Simulation summary

At the PBEsol+SOC level, MgHfPtZn [F-43m] (under 15 GPa pressure) shows a D(E) averaged from about 0.2 eV below to about 0.2 eV above EF of 0.391 states/eV per atom and a mean magnitude of the group velocity on the Fermi surface of 3.769 10⁵ m/s.
At the LDA level, Bi2N [R-3m] shows a D(E) averaged from about 0.2 eV below to about 0.2 eV above EF of 0.526 states/eV per atom.
At the rMS-RPBEl level, Sc3SeTe2 [Immm] shows a D(E) averaged from about 0.2 eV below to about 0.2 eV above EF of 0.638 states/eV per atom.
According to PBEsol, MoSi2-type Cr2Al (-0.8% biaxial strain parallel to (110)) has a D(E) averaged from about 0.2 eV below to about 0.2 eV above EF of 0.849 states/eV per atom, a mean magnitude of the group velocity on the Fermi surface of 2.730 10⁵ m/s, an elastic strain energy of 1.984 meV per atom and an average in-plane stress (tensile positive) of -3.295 GPa.
At the r2SCAN+SOC level, Li2GeSTe2 [P3m1] shows a D(E) averaged from about 0.2 eV below to about 0.2 eV above EF of 0.481 states/eV per atom.
At the r2SCAN level, B1 GaSb shows a D(E) averaged from about 0.2 eV below to about 0.2 eV above EF of 0.548 states/eV per atom, a mean magnitude of the group velocity on the Fermi surface of 11.62 10⁵ m/s and a relative energy vs. the sphalerite-type polymorph of 294.4 meV per atom.
At the LDA level, SrMg2InAl [I4mm] shows a D(E) averaged from about 0.2 eV below to about 0.2 eV above EF of 0.548 states/eV per atom.
According to OFR2, ScRuZn2 [I4/mmm] (lattice fixed to that of YRuZn2) has a D(E) averaged from about 0.2 eV below to about 0.2 eV above EF of 0.460 states/eV per atom and a mean magnitude of the group velocity on the Fermi surface of 5.364 10⁵ m/s.
At the HSE06 level, MgCdZn [Imma] shows a D(E) averaged from about 0.2 eV below to about 0.2 eV above EF of 0.240 states/eV per atom.
At the LDA level, VSe2 [P6_3/mmc] (lattice fixed to that of VS2) shows a D(E) averaged from about 0.2 eV below to about 0.2 eV above EF of 0.946 states/eV per atom and a highest spin magnetic moment among all atomic sites of 0.000 μ_B.
According to LDA, V2CuSi [P4/mmm] (lattice fixed to that of V2CuAl) has a D(E) averaged from about 0.2 eV below to about 0.2 eV above EF of 0.550 states/eV per atom.
At the r2SCAN level, Ta3Mo5 [Im-3m] shows a D(E) averaged from about 0.2 eV below to about 0.2 eV above EF of 0.484 states/eV per atom, an arithmetic mean of the Voigt and Reuss shear moduli of 97.18 GPa, a Young's modulus (Voigt–Reuss–Hill average) of 258.0 GPa, a c11 of 434.3 GPa, a c12 of 157.1 GPa and a c44 of 76.37 GPa.
At the LDA level, ZnMn4S2Te3 [R3m] shows a D(E) averaged from about 0.2 eV below to about 0.2 eV above EF of 0.752 states/eV per atom, a spin polarization near EF of -28.47 % and a highest spin magnetic moment among all atomic sites of 4.032 μ_B.
According to r2SCAN, TaIr2Cu [I4/mmm] has a D(E) averaged from about 0.2 eV below to about 0.2 eV above EF of 0.478 states/eV per atom and a mean magnitude of the group velocity on the Fermi surface of 5.718 10⁵ m/s.
According to HSE06, HfTiN2 [Pmmn] has a D(E) averaged from about 0.2 eV below to about 0.2 eV above EF of 0.269 states/eV per atom.
According to r2SCAN, La2MnCoSi6 [Amm2] ((001) biaxial strain, ε∥ = -2.25%, ε⊥ = 0) has a D(E) averaged from about 0.2 eV below to about 0.2 eV above EF of 0.399 states/eV per atom, an elastic strain energy of 15.00 meV per atom and an average in-plane stress (tensile positive) of -6.544 GPa.
At the SCAN level, WCuAl4 [I4/mmm] shows a D(E) averaged from about 0.2 eV below to about 0.2 eV above EF of 0.140 states/eV per atom.
According to MS-B86bl, Mn [R-3m] (+1% biaxial strain parallel to (0001)) has a D(E) averaged from about 0.2 eV below to about 0.2 eV above EF of 1.322 states/eV per atom, a mean magnitude of the group velocity on the Fermi surface of 2.877 10⁵ m/s, an elastic strain energy of 2.769 meV per atom and an average in-plane stress (tensile positive) of 5.307 GPa.
According to PBEsol, CoPdAgIn [Pmmm] (lattice fixed to that of PtPdAgIn) has a D(E) averaged from about 0.2 eV below to about 0.2 eV above EF of 1.028 states/eV per atom, a mean magnitude of the group velocity on the Fermi surface of 1.825 10⁵ m/s, a spin polarization near EF of -71.48 % and a highest spin magnetic moment among all atomic sites of 1.391 μ_B.
At the r2SCAN+SOC level, SrMgCu2Si2 [P-3m1] shows a D(E) averaged from about 0.2 eV below to about 0.2 eV above EF of 0.391 states/eV per atom.
According to MS0, Mg4IrCu3 [P4/mmm] has a D(E) averaged from about 0.2 eV below to about 0.2 eV above EF of 0.384 states/eV per atom.
According to r2SCAN, CaRhPtO6 [P312] has a D(E) averaged from about 0.2 eV below to about 0.2 eV above EF of 0.206 states/eV per atom, a spin polarization near EF of -87.67 % and a highest spin magnetic moment among all atomic sites of 0.980 μ_B.
At the HSE06 level, Ti4In3 [P6/mmm] shows a D(E) averaged from about 0.2 eV below to about 0.2 eV above EF of 0.363 states/eV per atom.
According to PBEsol, YZnBC [P4/nmm] has a D(E) averaged from about 0.2 eV below to about 0.2 eV above EF of 0.317 states/eV per atom, an arithmetic mean of the Voigt and Reuss shear moduli of 81.29 GPa, a Young's modulus (Voigt–Reuss–Hill average) of 201.6 GPa, a c11 of 226.6 GPa, a c12 of 106.8 GPa and a c13 of 55.15 GPa.
At the PBEsol level, In3Bi2 [P-3m1] shows a D(E) averaged from about 0.2 eV below to about 0.2 eV above EF of 0.377 states/eV per atom.
At the HSE06 level, LaPdAg2 [R3m] (lattice fixed to that of LaPdCu2) shows a D(E) averaged from about 0.2 eV below to about 0.2 eV above EF of 0.346 states/eV per atom and a mean magnitude of the group velocity on the Fermi surface of 6.612 10⁵ m/s.
According to r2SCAN, Mg4Pt2GaSi [P-6m2] has a D(E) averaged from about 0.2 eV below to about 0.2 eV above EF of 0.145 states/eV per atom.
At the HSE06 level, EuGe2-type BaSi2 (under uniaxial strain of +2.4% in the [0001] direction) shows a D(E) averaged from about 0.2 eV below to about 0.2 eV above EF of 0.184 states/eV per atom, a mean magnitude of the group velocity on the Fermi surface of 6.044 10⁵ m/s, an elastic strain energy of 3.483 meV per atom and a uniaxial tensile stress (negative in compression) of 1.863 GPa.
According to BLYP, LaIrCu [P-6m2] has a D(E) averaged from about 0.2 eV below to about 0.2 eV above EF of 0.682 states/eV per atom and a mean magnitude of the group velocity on the Fermi surface of 3.351 10⁵ m/s.
At the GFN1-xTB (tight binding) level, Si2CGe [P6_3mc] shows a D(E) averaged from about 0.2 eV below to about 0.2 eV above EF of 0.059 states/eV per atom.
At the LAK level, VGe [P213] shows a D(E) averaged from about 0.2 eV below to about 0.2 eV above EF of 0.475 states/eV per atom.
At the HISS level, Ti4ZnCoN2 [Amm2] (+1.2% biaxial strain parallel to (010)) shows a D(E) averaged from about 0.2 eV below to about 0.2 eV above EF of 0.361 states/eV per atom, an elastic strain energy of 4.525 meV per atom and an average in-plane stress (tensile positive) of 5.298 GPa.